Computed values

We ran transition-state theory on r2SCAN+rVV10 on the reaction [CH3O3S]* + Hf(NMe2)4 → NMe2* + [CH3O3S]Hf(NMe2)3 (Hf(NMe2)4 = tetrakis(dimethylamido)hafnium) at a full inhibitor layer of methanesulfonic acid (bound by MeSO3H + NH2* → CH3SO3* + NH3; 3.4 per nm²), less one molecule per cell, on amorphous Si3N4 with 4.3 NH2 and 4.3 NH per nm² (1.16 nm² cell, gas at 10 Pa) (remark: not checked against measurements; an unconfirmed saddle; its edge-sharing tetrahedra may be unusually reactive; one patch of a glass that a learned potential made; the separated products may be too high; the slab has a lower form; with estimated vibrations) and found that its common logarithm of the net per-site reaction rate in s⁻¹ at 150 °C, competition from other reactions ignored is -17.1, its common logarithm of the net per-site reaction rate in s⁻¹ at 250 °C, competition from other reactions ignored is -15.3 and its common logarithm of the net per-site reaction rate in s⁻¹ at 350 °C, competition from other reactions ignored is -14.1.

When the reaction [C4H10O3P]* + Ru(tmm)(CO)3 → [C4H10O3P]Ru(tmm)(CO)2* + CO (Ru(tmm)(CO)3 = tricarbonyl(trimethylenemethane)ruthenium) at a full inhibitor layer of butylphosphonic acid (bound by BuPO3H2 + OH* → PC4H10O3* + H2O; 3.4 per nm²) on non-crystalline SiO2 with 4.1 surface OH groups per square nanometer (in-plane cell area 1.45 nm², pressure of the gas 10 Pa) is calculated with transition-state theory on rev-vdW-DF2//r2SCAN+rVV10 (remark: not checked against measurements; an unconfirmed saddle; one patch of a glass that a learned potential made; the slab has a lower form; with estimated vibrations), the common logarithm of the net per-site reaction rate in s⁻¹ at 150 °C, competition from other reactions ignored is -18.1, the common logarithm of the net per-site reaction rate in s⁻¹ at 250 °C, competition from other reactions ignored is -15.0 and the common logarithm of the net per-site reaction rate in s⁻¹ at 350 °C, competition from other reactions ignored is -12.9.

When the reaction N-H* + HfCp(NMe2)3 → N-Hf(NMe2)3* + CpH (HfCp(NMe2)3 = (cyclopentadienyl)tris(dimethylamido)hafnium) on NH2/NH3-terminated AlN(0001), with NH2 on 3/4 and NH3 on 1/4 of the topmost Al atoms (in-plane cell area 1.00 nm², pressure of the gas 10 Pa) is calculated with transition-state theory on optB88-vdW//r2SCAN+rVV10 (remark: r2SCAN+rVV10 missed its lab check on sticking probabilities; a lower path may exist; other bonds change too; the polar slab has an unscreened field; with estimated vibrations), the common logarithm of the net per-site reaction rate in s⁻¹ at 150 °C, competition from other reactions ignored is -29.7, the common logarithm of the net per-site reaction rate in s⁻¹ at 250 °C, competition from other reactions ignored is -24.8, the common logarithm of the net per-site reaction rate in s⁻¹ at 350 °C, competition from other reactions ignored is -21.5 and the common logarithm of the net per-site reaction rate in s⁻¹ at 450 °C, competition from other reactions ignored is -19.1.

We ran transition-state theory on optB88-vdW//r2SCAN+rVV10 on the reaction MoO2Cl2 → MoO2Cl* + Cl* at a full inhibitor layer of methanesulfonic acid (bound by MeSO3H → CH3SO3* + ½ H2; 5.9 per nm²) on clean molybdenum (110) surface (in-plane cell area 1.54 nm², pressure of the gas 10 Pa) (remark: not checked against measurements; from a constrained structure, not a true saddle; includes a rearrangement of the surface; the inhibitors move aside, over an unknown barrier; the product can fall back, so it assumes a further step that takes 1 s; the top may be a constrained point on the way into the layer; with estimated vibrations) and found that its common logarithm of the net per-site reaction rate in s⁻¹ at 250 °C, competition from other reactions ignored is -16.1, its common logarithm of the net per-site reaction rate in s⁻¹ at 400 °C, competition from other reactions ignored is -15.7 and its common logarithm of the net per-site reaction rate in s⁻¹ at 550 °C, competition from other reactions ignored is -15.4.

When the reaction [C4H12NSi]* + Mo(NtBu)2(NMe2)2 → NMe2* + [C4H12NSi]Mo(NtBu)2(NMe2)* (Mo(NtBu)2(NMe2)2 = bis(tert-butylimido)bis(dimethylamido)molybdenum) at a full inhibitor layer of bis(dimethylamino)dimethylsilane (bound by SiMe2(NMe2)2 → SiC4H12N* + C2H6N*; 1.3 per nm²) on clean tungsten (110) surface (in-plane cell area 1.48 nm², pressure of the gas 10 Pa) is calculated with transition-state theory on rev-vdW-DF2//r2SCAN+rVV10 (remark: not checked against measurements; a higher saddle may lie on the way; with estimated vibrations), the common logarithm of the net per-site reaction rate in s⁻¹ at 150 °C, competition from other reactions ignored is -40.1, the common logarithm of the net per-site reaction rate in s⁻¹ at 250 °C, competition from other reactions ignored is -33.7 and the common logarithm of the net per-site reaction rate in s⁻¹ at 350 °C, competition from other reactions ignored is -29.4.

We ran transition-state theory on r2SCAN+rVV10 on the reaction [CH3S]* + MoCl5 → Cl* + [CH3S]MoCl4 at a full inhibitor layer of methanethiol (bound by MeSH + OH* → CH3S* + H2O; 4.5 per nm²), less one molecule per cell, on non-crystalline Al2O3 with 7.2 surface OH groups per square nanometer (in-plane cell area 1.11 nm², pressure of the gas 10 Pa) (remark: not checked against measurements; an unconfirmed saddle; one patch of a glass that a learned potential made; the slab has a lower form; with estimated vibrations) and found that its common logarithm of the net per-site reaction rate in s⁻¹ at 250 °C, competition from other reactions ignored is 4.1, its common logarithm of the net per-site reaction rate in s⁻¹ at 400 °C, competition from other reactions ignored is 4.1 and its common logarithm of the net per-site reaction rate in s⁻¹ at 550 °C, competition from other reactions ignored is 4.0.

When the reaction Hf(NEtMe)4 → Hf(NEtMe)3* + NEtMe* (Hf(NEtMe)4 = tetrakis(ethylmethylamido)hafnium) at a full inhibitor layer of bis(dimethylamino)dimethylsilane (bound by SiMe2(NMe2)2 → SiC6H17N2* + ½ H2; 1.9 per nm²) on clean ruthenium (0001) surface (in-plane cell area 1.57 nm², pressure of the gas 10 Pa) is calculated with transition-state theory on r2SCAN+rVV10 (remark: not checked against measurements; a product has no bond to the surface, and might desorb; an unconfirmed saddle; other bonds change too; the inhibitors move aside, over an unknown barrier; the product can fall back, so it assumes a further step that takes 1 s; with estimated vibrations), the common logarithm of the net per-site reaction rate in s⁻¹ at 150 °C, competition from other reactions ignored is -34.8, the common logarithm of the net per-site reaction rate in s⁻¹ at 250 °C, competition from other reactions ignored is -32.0 and the common logarithm of the net per-site reaction rate in s⁻¹ at 350 °C, competition from other reactions ignored is -30.1.

When the reaction [C4H10O3P]* + Ru(tmm)(CO)3 → [C4H10O3P]Ru(tmm)(CO)2* + CO (Ru(tmm)(CO)3 = tricarbonyl(trimethylenemethane)ruthenium) at a full inhibitor layer of butylphosphonic acid (bound by BuPO3H2 + OH* → PC4H10O3* + H2O; 3.3 per nm²), less one molecule per cell, on non-crystalline HfO2 with 6.7 surface OH groups per square nanometer (in-plane cell area 1.19 nm², pressure of the gas 10 Pa) is calculated with transition-state theory on optB88-vdW//r2SCAN+rVV10 (remark: not checked against measurements; an unconfirmed saddle; one patch of a glass that a learned potential made; the separated products may be too high; with estimated vibrations), the common logarithm of the net per-site reaction rate in s⁻¹ at 150 °C, competition from other reactions ignored is -10.1, the common logarithm of the net per-site reaction rate in s⁻¹ at 250 °C, competition from other reactions ignored is -8.2 and the common logarithm of the net per-site reaction rate in s⁻¹ at 350 °C, competition from other reactions ignored is -7.0.

We ran transition-state theory on optB88-vdW//r2SCAN+rVV10 on the reaction C4H9S* → C4H8 + S* + H* at a full inhibitor layer of butanethiol (bound by BuSH + OH* → C4H9S* + H2O; 3.1 per nm²) on non-crystalline Ta2O5 with 4.7 surface OH groups per square nanometer (cell footprint 1.27 nm²) (remark: r2SCAN+rVV10 missed its lab check on layers' densities and losses; one patch of a glass that a learned potential made; the slab has a lower form) and found that its common logarithm of the net per-site reaction rate in s⁻¹ at 150 °C, competition from other reactions ignored is -7.1, its common logarithm of the net per-site reaction rate in s⁻¹ at 250 °C, competition from other reactions ignored is -3.2, its common logarithm of the net per-site reaction rate in s⁻¹ at 350 °C, competition from other reactions ignored is -0.6 and its common logarithm of the net per-site reaction rate in s⁻¹ at 450 °C, competition from other reactions ignored is 1.3.

When the reaction [Cl]* + Ru(EtCp)2 → EtCp* + [Cl]Ru(EtCp) (Ru(EtCp)2 = bis(ethylcyclopentadienyl)ruthenium) at a full inhibitor layer of trichloro(propyl)silane (bound by Si(nPr)Cl3 → SiC3H7Cl2* + Cl*; 2.0 per nm²) on clean copper (111) surface (in-plane cell area 1.48 nm², pressure of the gas 10 Pa) is calculated with transition-state theory on rev-vdW-DF2//r2SCAN+rVV10 (remark: not checked against measurements; a lower path may exist; no saddle was found; the products lie above the transition state; with estimated vibrations), the common logarithm of the net per-site reaction rate in s⁻¹ at 150 °C, competition from other reactions ignored is -28.9, the common logarithm of the net per-site reaction rate in s⁻¹ at 250 °C, competition from other reactions ignored is -22.9 and the common logarithm of the net per-site reaction rate in s⁻¹ at 350 °C, competition from other reactions ignored is -18.8.

When the reaction Ru(EtCp)2 → C14H17Ru* + H* (by C-H scission, on the surface's metal atoms; Ru(EtCp)2 = bis(ethylcyclopentadienyl)ruthenium) at a full inhibitor layer of butanethiol (bound by BuSH → C4H9S* + ½ H2; 5.6 per nm²), less one molecule per cell, on clean TiN(100) surface (in-plane cell area 1.78 nm², pressure of the gas 10 Pa) is calculated with transition-state theory on rev-vdW-DF2//r2SCAN+rVV10 (remark: not checked against measurements; from a constrained structure, not a true saddle; the final products' energy is unknown; the inhibitors move aside, over an unknown barrier; the reference layer relaxed to a lower form; with estimated vibrations), the common logarithm of the net per-site reaction rate in s⁻¹ at 150 °C, competition from other reactions ignored is -29.8, the common logarithm of the net per-site reaction rate in s⁻¹ at 250 °C, competition from other reactions ignored is -24.3 and the common logarithm of the net per-site reaction rate in s⁻¹ at 350 °C, competition from other reactions ignored is -20.5.